DD-PBE0 on HSE06 geometries predicts that C on Si's site next to Mg on Si's site in 4H-SiC in P63mc (4H polytype, charge +1, spin 3/2, on the hexagonal site of Si and the quasi-cubic site of Si, about Cs symmetry, nucleus: Si with 4 C at 1.85 to 1.89 Å, 4.48 Å from the atom with the most spin, mean of 2 alike) (remark: the isotropic part lacks core polarization) has an isotropic ²⁹Si hyperfine coupling a of 8.86 MHz and an axial ²⁹Si hyperfine coupling b (A∥ = a + 2b) of -0.67 MHz.